DFT results

Compound & Case & Theory & Remark & Mean optical dielectric constant \\
\hline
tetragonal (P42/nmc) Hf0.5Zr0.5O2 with B on 12.5% of the cation sites and compensating vacancies on 3.12% of the O sites & stress-free, one quasi-random Hf14Zr14B4O62 cell & r2SCAN & not checked against measurements; the tetragonal cell is distorted, and is tetragonal only on average; the cell is held, and may deform if free & 4.66 \\
cation-codoped polar orthorhombic Hf$_{0.5}$Zr$_{0.5}$O$_2$ containing Lu (12.5% of cation sites) and Ta (12.5% of cation sites) & fully relaxed, single Hf$_{12}$Zr$_{12}$Lu$_4$Ta$_4$O$_{64}$ SQS & PBEsol & not checked against measurements & 5.36 \\
P42/nmc-phase ZrO$_2$ whose cation sites are 3.12% Ba and whose O sites are 1.56% vacant, the vacancies compensating the dopant & coherent with the (111) plane of the polar phase at +3% biaxial strain, in its own most stable orientation, one SQS supercell (Zr$_{31}$BaO$_{63}$) & r²SCAN+rVV10 & not checked against measurements; the tetragonal cell is distorted, and is tetragonal only on average & 4.98 \\
La-substituted m-phase ZrO$_2$ (P21/c) with a La cation fraction of 12.5% and a compensating O-vacancy fraction of 3.12% & fully relaxed, single Zr$_{28}$La$_4$O$_{62}$ SQS & LDA & not checked against measurements & 5.19 \\